Simulation summary

1. clean Si(111)-2×2 with adatoms, reaction SiH3CH3(g) → SiH2CH3* + H* (dissociative adsorption; SiH2CH3 goes to the Si rest atom and H to the Si adatom) at an adatom and the nearest rest atom (bare Si and bare Si), 1.54 nm² cell: r2SCAN+rVV10 R(Si-Si) in the transition-state geometry, new bond 2.68 Å, d(H–Si) at the TS (bond formed) 1.89 Å, TS bond length of the Si–H bond that is cleaved 1.67 Å, lower-bound estimate of the transition structure's imaginary frequency 264 1/cm